First-principles data

KRhS₂ (P-3m1) | DFT (PBEsol) | hole effective mass mh* harmonically averaged over directions: 1.257 m₀ | polycrystalline shear modulus in the Voigt-Reuss-Hill approximation: 37.81 GPa | VRH-averaged elastic modulus E: 96.68 GPa | elastic constant C11: 141.2 GPa | elastic constant C12: 53.93 GPa
K₂NaSbO₄ (I-4) | DFT (r2SCAN) (remark: doubtful) | hole effective mass mh* harmonically averaged over directions: 7.709 m₀